InAl₂N₃ (P3̄m1), +3% uniaxial deformation along [11̄00] by GGA-PBEsol → volume 10 Å³/atom
MgInAlO₄ (Imma) by PET-MAD-S 1.6 (machine-learned potential) → volume 11 Å³/atom